1. V_Al near the SiO2/Al0.25Ga0.75N interface on the polar faces of Al0.25Ga0.75N, 5.9 Å into the Al0.25Ga0.75N from interface 1, the metal face, (0001), of Al0.25Ga0.75N against SiO2, at a site bonded to 4 N: TASK (remark: one site in one model; not converged with the cell's size; an unsure charge correction; the same calculation in HSE06 missed its lab check) transition level above valence band of Al0.25Ga0.75N (-1/-2) 1.12 eV, transition level above valence band of Al0.25Ga0.75N (-2/-3) 1.63 eV
2. clean monoclinic HfO2(001) substrate after N2H4 adsorption, coverage 0.95 per nm², intact: r²SCAN+rVV10 (remark: the surface is metastable, as it has a lower form) deformation energy of the surface 0.51 eV, deformation energy of the adsorbate 0.06 eV, interaction energy of the deformed adsorbate and surface -2.70 eV, nonlocal dispersion term of the adsorption energy -0.27 eV, zero-point energy change on adsorption 0.13 eV, highest harmonic wavenumber of the adsorbate 3499 cm-1
3. V at the Rh(111)/α-Al2O3(0001) coincidence interface with Al-terminated α-Al2O3, one solute atom per 0.75 nm², matched at 3:1 surface cells, rotated by 30°, Al2O3 strained by -2.2% and -2.2%: r2SCAN meta-GGA (remark: this method missed its lab check; an idealized interface, with no sites tried inside the Al2O3; the cell's two interfaces act on each other across the thin layer; the host has moments that may be an artifact) Rice-Wang change in the work of separation per solute atom (negative if embrittling) (solute on the Rh fracture surface) -0.06 eV, change in the work of separation per area (solute on the Rh fracture surface) -0.01 J/m²
4. bulk GaN (P63mc) in which chlorine occupies 2.78% of the nitrogen positions (impurity density 1.2×10²¹ cm⁻³), periodic array of neutral dopants, at the undoped r2SCAN lattice, no spin-orbit coupling: r2SCAN meta-GGA (remark: not checked against measurements) computed band gap of the undoped host 2.327 eV
5. CH3OH* → CH3O* + H* on Cp-precovered Rh(211) (1.7 Cp/nm²), 1.78 nm² cell: rev-vdW-DF2 (remark: not checked against measurements; the search may have missed a lower arrangement of the layer) reaction energy (each species adsorbed separately) -0.61 eV
6. amorphous In-Ga-Zn oxide (In:Ga:Zn = 1:1:2), Zn atom (bonded to 4 O; 3.58 Å from the defect) at interstitial H (charge -1; as H on metal; nearest metals Zn at 1.6 Å, Ga at 1.8 Å, Zn at 2.9 Å, Ga at 3.0 Å and Ga at 3.3 Å): r2SCAN meta-GGA (remark: such values missed their lab check; a learned potential made the glass; usually not the lowest form at this charge; includes a lasting rearrangement of the glass) quadrupole coupling C_Q of ⁶⁷Zn 22.0 MHz, field-gradient asymmetry η 0.71
7. the reaction Rh(C2H4)2* → Rh(C2H4)* + C2H4* on Al/Rh-terminated RhAl(110) precovered with 5.9 AlCl per nm², 1.01 nm² cell: r²SCAN+rVV10//rev-vdW-DF2 (remark: the same calculation in rev-vdW-DF2 missed its lab check on clean surfaces' barriers; the barrier may be too high, as the path starts above the reactants' lowest state; the layer rearranges into a higher form than its reference, and a lower one may exist; the barrier may be too low, as DFT didn't follow the whole path) activation barrier from the adsorbed reactant 2.82 eV, energy of the transition state less that on the clean surface, both relative to the gas 1.35 eV
8. reaction Mo(PhEt)2* → Mo(PhEt)* + PhEt* on Mo(111), PhEt: ethylbenzene: RPBE//rev-vdW-DF2 energy of the transition state relative to the gas-phase reactant 0.36 eV